HSE06 gives As4 B2 Ga1 In1 [Cm, no. 8] a calculated bandgap of 0.88 eV. HSE06 gives dreyerite (BiVO₄) a calculated bandgap of 3.85 eV. PBEsol gives Ba2 Br1 In1 O3 [P4/nmm, no. 129] a calculated bandgap of 2.03 eV. HSE06 predicts that BaAuO2 [C2/m] has a calculated bandgap of 0.00 eV. r²SCAN0 gives S1 Sb4 Se4 Te1 [C2/m, no. 12] a calculated bandgap of 0.88 eV. HISS predicts that a 2D sheet of Bi1 Sb2 Sc1 Se6 [Cm, no. 8] (1 layer) has a calculated bandgap of 1.51 eV. r2SCAN gives a (010)-oriented surface of Bi1 Ga1 Sr4 [C2/c, no. 15] (14.7 Å film) a calculated bandgap of 0.00 eV. SCAN+rVV10 gives Br2 Hf1 S2 [C2/m, no. 12] a calculated bandgap of 1.89 eV.